Simulation summary

Within HISS, H-decorated P_Ge near the (001) Ge–GeO<sub>2</sub> interface (3.6 Å into the Ge from interface 1) (remark: one site in one model; shallow levels aren't counted) is found to have a thermodynamically stable charge state across the entire band gap of Ge of 0.00 e.